Computed values

## SrGa4O7 (space group C2/c), (100) surface
r2SCAN meta-GGA results
remark: perhaps lowered by a distortion
E_surf: 1.06 J m-2

## Sc5Ge3 (space group P63/mcm), no spin
r2SCAN+rVV10 results
E_f: -0.94 eV atom⁻¹